Calculated properties

An O atom (bonded to 1 In and 2 Ga; to 1 In and 3 Ga without the defect; 3.96 Å from the defect) at interstitial H (charge +1; as a hydroxyl; nearest metals Ga at 2.4 Å, Ga at 2.6 Å, In at 2.7 Å, Ga at 2.8 Å and Ga at 3.0 Å) in amorphous 2:3:1 indium-gallium-zinc oxide was studied in r2SCAN (remark: not checked against measurements; a learned potential made the glass; without the cell's charged background, about 0.2 eV higher per unit of positive charge; with the core hole its sign may differ), where its initial-state O 1s binding-energy shift (relative to its element's mean in the defect-free film) equals 0.52 eV and its initial-state O 1s binding-energy shift (relative to the same atom without the defect) equals 0.04 eV.
Within r2SCAN+rVV10, zinc blende Zn0.67Mg0.33O doped with Hf on 4.17% of cation sites, charge-compensated by cation vacancies on 4.17% of cation sites (no applied stress, one SQS realization with cell contents Zn28Mg16Hf2O48) is found to have an effective coordination number of Zn of 3.9, a mean bond length of Zn of 1.968 Å, an effective coordination number of Mg of 3.9, a mean bond length of Mg of 1.955 Å, an effective coordination number of Hf of 4.4 and a mean bond length of Hf of 2.017 Å.
Antisite disorder in MoSi2 [I4/mmm] (long-range order parameter 0.76, where 1 is ordered and 0 random, begun with parallel moments) was studied in r2SCAN on PBEsol geometries (remark: this functional tends to overestimate metals' moments; relaxed without spin), where its mean size of an atom's magnetic moment equals 0.00 μB and its largest size of an atom's magnetic moment equals 0.00 μB.
An O atom (bonded to 3 In and 1 Zn at 2.10 to 2.20 Å) in amorphous 10:1:1 indium-gallium-zinc oxide (defect-free quenched configuration #7) was studied in LAK on r2SCAN geometries (remark: such values missed their lab check; a learned potential made the glass), where its quadrupole coupling C_Q of ¹⁷O equals 3.10 MHz.
An In atom (bonded to 6 O at 2.13 to 2.23 Å) (the higher in coupling of 2 such) in amorphous In2O3 (defect-free quenched configuration #6) was studied in r2SCAN with semicore states (remark: such values missed their lab check, which had only other elements; a learned potential made the glass), where its quadrupole coupling C_Q of ¹¹⁵In equals 162 MHz.
A chromium-for-tin substitution (Cr(Sn)) in rutile SnO2 [P42/mnm] (charge 0, spin 1, about D2h symmetry, nucleus: O with 1 Cr at 1.96 Å and 2 Sn at 2.08 Å, 1.96 Å from the atom with the most spin, mean of 4 alike) was studied in HSE06, where its principal ¹⁷O hyperfine value (smallest in size) equals 0.38 MHz, its principal ¹⁷O hyperfine value (middle in size) equals 1.01 MHz, its principal ¹⁷O hyperfine value (largest in size) equals 6.19 MHz and its core-polarization part of the isotropic ¹⁷O hyperfine coupling equals -0.91 MHz.
Ta solute occupying a host-atom site in the Σ5 (310)/[001] symmetric tilt GB of fcc Cu (uniaxial tensile strain along the GB normal at 0 K with fixed transverse dimensions, one tantalum atom per 0.20 nm² of GB, bicrystal of 40 sites, 3.6 Å wide at its narrowest, 12 Å between GBs) was studied in PBEsol (remark: not checked against measurements; usually a few % past an instability), where its ideal tensile strength (the highest normal stress) equals 23.4 GPa.
gaseous Al(hfac) (name: (hexafluoroacetylacetonato)aluminium) was studied in G0W0@ωB97X-D3(BJ)//ωB97X-D3(BJ) (remark: not checked against measurements), where its binding energy of occupied level 20 (counted from the highest, with levels of like energy grouped) equals 24.4 eV, its binding energy of occupied level 21 (counted from the highest, with levels of like energy grouped) equals 25.2 eV, its binding energy of occupied level 22 (counted from the highest, with levels of like energy grouped) equals 26.4 eV, its binding energy of occupied level 23 (counted from the highest, with levels of like energy grouped) equals 33.5 eV and its binding energy of occupied level 24 (counted from the highest, with levels of like energy grouped) equals 38.8 eV.
the reactant complex of the gas-phase protolysis BCl3 + (CH3)3CNH2 → BCl2NHC(CH3)3 + HCl (singlet) was studied in r2SCAN-D4//ωB97X-D3(BJ) (remark: not checked against measurements), where its enthalpy at 298 K relative to the separated reactants equals -105.7 kJ/mol.
A C atom (in CH3; bonded to 3 H, and to Si of the surface) of reacted SiMe3(NMe2) (split into C4H12NSi (on C and Si) and CH3 (on Si)) on clean (11-20) surface of the 4H polytype of SiC (areal coverage of 0.93 per square nanometer) was studied in r2SCAN ΔSCF on r2SCAN+rVV10 geometries (remark: its lab check passed, but had no case like this; other products may be lower), where its core-level C 1s binding energy (from the vacuum level of the adsorbate-free surface, calibrated to one measured line) equals 288.80 eV, its core-level C 1s binding-energy shift (relative to the substrate's own line) equals 0.99 eV, its initial-state part of the C 1s shift (relative to the substrate's own line) equals -0.19 eV and its final-state (screening) part of the C 1s shift (relative to the substrate's own line) equals 1.18 eV.
a polar Pca2_1 Hf0.5Zr0.5O2(001) slab between the Ti faces of two TiN(111) electrodes shorted together (8 cation planes thick, ordered alloy, rock-salt TiN strained to fit the film, abrupt single-domain model, polarization counted from cubic fluorite, with 1 O removed for each outermost cation at its top interface, polarized toward the top interface) was studied in LDA on r2SCAN+rVV10 geometries (remark: the same calculation in HSE06 missed its lab check; a band edge is near the Fermi level in r2SCAN+rVV10, so carriers may spill into the film; electrons in the film probably pin an interface's barrier), where its electron barrier (interface that the polarization points toward) equals 0.16 eV.
Within r2SCAN, substitutional zinc (Zn_Si) near the interface in an amorphous SiO2-on-InGaZnO4 stack, both layers amorphous (interface 2, depth 5.7 Å into a-SiO2, 4 oxygen neighbors) (remark: one site in one model; includes a wider rearrangement of the stack; involves a charge at which the stack's own anions bond to each other; the same calculation in HSE06 missed its lab check) is found to have an effective correlation energy U (charge -1) of 0.44 eV.
A Zn atom (bonded to 4 O; 3.62 Å from the defect) at interstitial H (charge -1; as H on metal; nearest metals Zn at 1.6 Å, Zn at 1.9 Å, Zn at 2.1 Å, Zn at 3.0 Å and Zn at 3.1 Å) in amorphous In-Zn-O with In:Zn = 1:5 was studied in r2SCAN (remark: such values missed their lab check; a learned potential made the glass; usually not the lowest form at this charge), where its quadrupole coupling C_Q of ⁶⁷Zn equals -15.7 MHz and its field-gradient asymmetry η equals 0.70.
Within r2SCAN with HSE06 band edges, a potassium-for-magnesium substitution (K(Mg)) in ordered Mg0.5Zn0.5O [Pmc21] (ordered alloy) (remark: a further charge may be stable; this method missed its lab check) is found to have a highest stable charge of 0.00 e and a lowest stable charge of -1 e.
Within HSE06 on r2SCAN geometries, an O atom (bonded to 3 In; to 3 In and 1 Zn without the defect; 3.07 Å from the defect) at an O vacancy holding two H (charge 0; as two H on metals; the missing O was bonded to 2 In and 2 Zn; nearest metals Zn at 2.1 Å, In at 2.3 Å, In at 2.5 Å, In at 3.0 Å and Zn at 3.3 Å) in amorphous In-Zn-O with In:Zn = 2:1 (remark: such values missed their lab check; a learned potential made the glass; includes a lasting rearrangement of the glass) is found to have a quadrupole coupling C_Q of ¹⁷O of 5.53 MHz.
Within r2SCAN+rVV10//rev-vdW-DF2, solid C8H18Si2 (SMILES C[Si](C)(C)C#C[Si](C)(C)C) (crystalline molecular solid, P21/c symmetry, primitive-cell Z = 2) (remark: the same calculation in rev-vdW-DF2 missed its lab check on differences between like compounds; melting and decomposition are ignored; a very soft mode may overstate the entropy and pressure) is found to have a log10 of the vapor pressure in Pa (-25 °C) of 0.5.
The band of the bend of SiH bonded to three Si (8 modes per cell) beside the reacting site before the step SiCl4(g) → SiCl3* + Cl* (at two bonded surface atoms (bare Si and bare Si)) on otherwise H-covered Si(110) (1.3 nm² cell) was studied in rev-vdW-DF2 (remark: not checked against measurements), where its infrared intensity (per cell, field normal to the surface) equals 4.7 km/mol.
Within r2SCAN on HSE06 geometries, the oxygen–silicon complex (O(N)–Si(B)) in BN [F-43m] (charge +1, spin 1/2, about Cs symmetry, nucleus: B with 4 N at 1.55 to 1.57 Å, 2.39 Å from the atom with the most spin, mean of 2 alike) (remark: this charge is never the stable one; in a test radical the isotropic part was over 25% off the all-electron value) is found to have an isotropic ¹¹B hyperfine coupling a of 18.5 MHz and an axial ¹¹B hyperfine coupling b (A∥ = a + 2b) of 1.99 MHz.
Within B3LYP-D4/C-PCM with no outer waters, [Pd(C3H2O4)(OH)(H2O)]⁻(aq) (square planar, singlet, ligand bound by 2 carboxyl O; ligand, in any protonation state: malonate) is found to have a highest harmonic wavenumber of 3795 cm-1.
a lone Mg ad-atom on Ta(100) was studied in PBEsol (remark: the same calculation in r2SCAN+rVV10 missed its lab check on barriers), where its hopping diffusion barrier in the easiest direction equals 0.475 eV.
substitutional Ga on the Si site near the Si3N4 surface covered with SiO2 (1.1 Å deep in the a-SiO2 layer measured from interface 2, bonded to 1 N and 3 O) was studied in HSE06 (remark: one site in one model; this method missed its lab check), where its vertical level above valence band of amorphous Si3N4 (charge 0 to -1) equals 1.15 eV, its relaxation energy after the vertical transition (charge 0 to -1) equals 1.03 eV and its mass-weighted displacement ΔQ between the charge states (0/-1) equals 1.9 amu^½ Å.
The reaction SiH2CH3* + H* → SiH2* + CH4(g) (elimination from an adsorbed fragment; the group's CH3 leaves with the other site's H) at the two atoms of one dimer (Ge-SiH2CH3 and Ge-H) on otherwise hydrogen-terminated Ge(001) 2x1 surface (2.56 nm² simulation cell) was studied in ωB97M-V//r2SCAN+rVV10 (remark: not checked against measurements), where its activation barrier (from the start of the path) equals 2.78 eV.
Re on Os's site at the I2 stacking fault on (0001) in Os [P63/mmc] was studied in r2SCAN (remark: not checked against measurements), where its segregation energy (on the site nearest the fault plane, negative if bound) equals 0.053 eV and its segregation energy (on the lowest site near the fault, negative if bound) equals -0.011 eV.
An O atom (bonded to 3 In; 3.31 Å from the defect) at an O vacancy with one H 2.5 Å away (charge -1; as H on metal; the missing O was bonded to 3 In and 1 Zn; the metals nearest to the vacant site are In at 1.6 Å, In at 1.8 Å, Zn at 2.7 Å, In at 2.7 Å and In at 3.3 Å) in amorphous 5:1:3 indium-gallium-zinc oxide was studied in r2SCAN (remark: such values missed their lab check; a learned potential made the glass; metals trap two of the electrons, and in HSE06 such forms are almost never as stable as charge +1), where its quadrupole coupling C_Q of ¹⁷O equals 4.45 MHz and its field-gradient asymmetry η equals 0.61.